Computed values

At the PBEsol on HSE06 geometries level, Sc on Mg's site next to Sc on Mg's site in MgO (space group Fm-3m) (charge 0, spin 1, about D2h symmetry, nucleus: Mg with 6 O at 2.08 to 2.15 Å, 2.95 Å from the atom with the most spin, mean of 4 alike) (remark: the isotropic part lacks core polarization) shows an isotropic ²⁵Mg hyperfine coupling a of -0.71 MHz and an axial ²⁵Mg hyperfine coupling b (A∥ = a + 2b) of -0.22 MHz.
According to PBE0-D3(BJ)//ωB97X-D3(BJ), the reactant complex of the gas-phase insertion CuI + SiCl2 → Cu(SiCl2I) (singlet) (remark: not checked against measurements) has an enthalpy at 298 K relative to the separated reactants of -143.7 kJ/mol.
At the rev-vdW-DF2//r²SCAN+rVV10 level, the removal of one surface atom as Ti(g) on C54-type TiSi2(001), clean and reconstructed, after O adsorption at 5.1 nm⁻² (lateral cell area of 1.57 nm²) (remark: not checked against measurements; a rebuilt layer, which a real surface needn't reach; an upper bound) shows a removal energy (at the easiest site found, with any ligands taken from the surface) of 7.12 eV.
At the RPBE on rescaled rev-vdW-DF2 geometries level, H substituting for one Co atom at a depth of 1.9 Å in Co/Si-terminated CoSi2(110) (H in a side position in the vacancy, including vacancy formation) (remark: the same calculation in rev-vdW-DF2 missed its lab check on pure metals) shows a substitution energy (H taken from gaseous ½ H2, Co returned to ferromagnetic solid Co) of 2.43 eV and a segregation energy (from the like site 3.8 Å deep, negative if this site is favored) of -0.06 eV.